Computed values

* ordered Mg0.5Zn0.5Se (space group R3m), (11-20)-oriented surface, 10.2 Å film: DFT-PBEsol ionization energy 5.89 eV
* CrCo2Si (space group Fm-3m), Nb substituting for Cr, 1 in 8: DFT (r2SCAN) density of states within about 0.4 eV of the Fermi level 0.411 states/eV per atom, spin polarisation near the Fermi level 97.79 %, net spin moment of the cell 31 μB, largest spin moment on one atom 2.325 μB
* AlIn2NSb2 (space group I-4m2), (100)-oriented surface, 6.2 Å film: DFT-PBEsol density of states within about 0.2 eV of the Fermi level 0.196 states/eV per atom
* NbTa2C3 (space group Immm), (001)-oriented surface, 4.7 Å film: DFT-PBE density of states within about 0.2 eV of the Fermi level 0.703 states/eV per atom
* NaKCl2 (space group R-3m), (11-20) surface, 4.3 Å film: revPBE electron affinity 1.53 eV
* MoW2 (space group Fmmm), (010)-oriented surface, 8.9 Å film: DFT-PBEsol work function 4.87 eV
* Mg2AsI (space group R3m), (11-20) surface, 11.0 Å film: DFT-PBE electron affinity 3.66 eV
* Hg2SSe (space group P3m1): PET-MAD-S 1.6 (machine-learned potential) elastic constant C44 12.23 GPa, Poisson's ratio (Hill average) 0.370, longitudinal speed of sound in a polycrystal 3.007 km/s, transverse speed of sound in a polycrystal 1.366 km/s, elastic Debye temperature 151.1 K
* MoSi2-type PdTi2, (100)-oriented surface, 4.6 Å film: MEAM (force field) surface energy 2.82 J/m2
* PbTe (space group Fm-3m), (110)-oriented surface, 13.5 Å film: r2SCAN+rVV10 ionization energy 4.91 eV; vs experimental value: PbTe (Fm-3m): ionisation energy = 5 eV (photoemission threshold)
* NbTaCP (space group P-6m2): SevenNet-l3i5 (machine-learned potential) lowest optical phonon at the zone centre (negative if imaginary) -100.2 cm⁻¹
* ordered InGa0.5Al0.5O3 (space group P-6m2), mercury-on-aluminum substitution, 1 in 4: DFT (LDA) (remark: doubtful) calculated widest gap near the Fermi level 0.674 eV
* Fe (space group Fm-3m): DFT-PBE density of states within about 0.2 eV of the Fermi level 1.479 states/eV per atom, mean Fermi velocity 3.735 10⁵ m/s, spin polarisation near the Fermi level 15.48 %
* AgP2VSe6 (space group C2), sheet, 2 layers: HSE03 (remark: doubtful: this k-mesh is coarse for a metal) ionization energy 5.92 eV
* AgNaO (space group F-43m), (110)-oriented surface, 10.1 Å film: PBE+D3(BJ) (remark: doubtful: it includes the strain energy of another functional's geometry) surface energy 0.53 J/m2
* pyrite-type PdSb2: DFT-PBEsol formation energy -0.36 eV/atom
* 2H-GaCuO2, (11-20)-oriented surface, 7.4 Å film: PBE+U (remark: doubtful: it includes the strain energy of another functional's geometry) surface energy 1.01 J/m2
* SnPbCs2ICl5 (space group Pmmm): PET-OMat-S (machine-learned potential) (remark: doubtful: the cell and its end members may not have kept one structure) energy of mixing from Cs2PbSnCl6 and Cs2PbSnI6 in the P4/mmm structure 26.73 meV/atom
* Ge2SbAuTe5 (space group P3m1), (11-20)-oriented surface, 8.5 Å film: DFT-PBE calculated band gap 0.00 eV
* ZrCd2 (space group I4/mmm), (110) surface, 11.0 Å film: PET-OMat-S (machine-learned potential) surface energy 1.07 J/m2
* PtZrS2Se2 (space group Pm): HSE06@PBE calculated band gap 0.86 eV
* ordered W0.5Mo0.5Te2 (space group P-6m2), tantalum-on-molybdenum substitution, 1 in 4: DFT (LDA) (remark: doubtful: it includes the strain energy of another functional's geometry) substitution energy -0.05 eV
* NiB (space group Cmcm): DFT-PBEsol density of states within about 0.2 eV of the Fermi level 0.283 states/eV per atom, mean Fermi velocity 4.787 10⁵ m/s
* Cd2CaAs2 (space group P-3m1), (11-20)-oriented surface, 4.5 Å film: PBE0@PBE electron affinity 3.17 eV